compound; symmetry; case; functional; remark; result
Y2Pt6P; C2/m; -; PBEsol; -; bulk modulus 188 GPa
tetragonal Ti₅In₂Bi; I4/mmm; (100) surface plane, 8.4 Å film; HSE06; doubtful: it includes the strain energy of another functional's geometry; surface energy 1.4 J/m²
cubic LaPt; Fm3̄m; (110) surface plane, 12.6 Å film; sX-LDA; -; work function 3.4 eV
hexagonal LuNiIn; P6̄2m; -; PBEsol; -; energy of formation -0.5 eV per atom
InSb2O4Br; P4/mmm; -; LDA; -; "calculated widest gap near the Fermi level 0.834 eV; calculated gap between filled and empty levels 0.834 eV"
RhIn2; -; (10-10) film, about 13 Å thick, with Ga for the outermost In; HSE06; -; density of states within about 0.2 eV of the Fermi level 0.364 states/eV per atom
monoclinic NaZr₂VF₁₁; C2/m; Cl incorporated on the F sublattice (Cl(F)) (site 4 of 5), 1 in 22; rMS-RPBEl; -; "net spin moment of the cell 6 μB; largest spin moment on one atom 2.679 μB"
monoclinic Ba₄Ga₂O; P2₁/m; Si incorporated on the Ga sublattice (SiGa) (7-fold site), 1 in 8; r²SCAN; -; substitution energy 0.0 eV